According to LAK on r2SCAN geometries, an In atom (bonded to 5 O; 3.86 Å from the defect) at interstitial H (charge +1; as a hydroxyl; nearest metals Ga at 2.3 Å, Ga at 2.3 Å, Zn at 2.7 Å, In at 2.8 Å and Zn at 3.0 Å) in amorphous phase of In-Ga-Zn-O with 2:1:2 cation stoichiometry (remark: such values missed their lab check, which had only other elements; a learned potential made the glass; the sign means little, as η is near 1) has a quadrupole coupling constant C_Q of ¹¹⁵In of -197 MHz. At the HSE06 on r2SCAN geometries level, an In atom (bonded to 5 O at 2.13 to 2.17 Å) in amorphous In2O3 (defect-free, quenched sample 4) (remark: such values missed their lab check, which had only other elements; a learned potential made the glass) shows a quadrupole coupling constant C_Q of ¹¹⁵In of 267 MHz. At the LAK on r2SCAN geometries level, an In atom (bonded to 5 O at 2.07 to 2.18 Å) (the higher in coupling of 2 such) in amorphous phase of In-Ga-Zn-O with 3:2:1 cation stoichiometry (quenched, defect-free, sample ID 1) (remark: such values missed their lab check, which had only other elements; a learned potential made the glass) shows a quadrupole coupling constant C_Q of ¹¹⁵In of 319 MHz. According to HSE06 on r2SCAN geometries, an In atom (bonded to 5 O at 2.06 to 2.25 Å) in non-crystalline InGaZnO4 (quenched, defect-free, sample ID 4) (remark: such values missed their lab check, which had only other elements; a learned potential made the glass) has a quadrupole coupling constant C_Q of ¹¹⁵In of -183 MHz.